First-principles data

- chalcopyrite CdSiAs2: r²SCAN (remark: without LO-TO splitting) highest Γ-point phonon frequency 385 1/cm
- Ag2GeS2Te [Imm2]: PET-OMat-S (machine-learned potential) bulk modulus K 45 GPa
- AlBNP [Pmc21], +3% (100) biaxial strain, out-of-plane dimension fixed: PBE0 calculated lowest direct bandgap 2.514 eV
- Ag2GaBSSe3 [P1]: PBEsol formation enthalpy -0.3 eV/atom